Within r2SCAN meta-GGA, Cd2PtPd2O8 (No. 12) is found to have a volume per atom of 12.6 Å³ per atom.